First-principles data

Calculations on F replacing O in ZnGaInO4 (#10) (Ga and Zn arranged in rows, Cs-symmetric defect in the +1 charge state) with RPBE at r2SCAN's lattice yield a bond length F-Zn (at the defect) of 2.131 Å.